Computed values

| crystal | system | method | remark | binding energy (positive if bound) relative to interstitial H 4.9 Å into the GaN (Fermi level at the VBM of GaN) [eV] | binding energy (positive if bound) relative to interstitial H 4.9 Å into the GaN (Fermi level at mid-gap of GaN) [eV] | binding energy (positive if bound) relative to interstitial H 4.9 Å into the GaN (Fermi level at the CBM of GaN) [eV] |
|---|---|---|---|---|---|---|
| Mg on Ga's site with added H near the interface of Si3N4 on the polar faces of GaN | Si3N4/GaN interface 1, gallium-polar (0001) orientation of the GaN, 5.9 Å into the GaN | r2SCAN | one site in one model; not checked against measurements | 0.24 | 0.24 | 0.24 |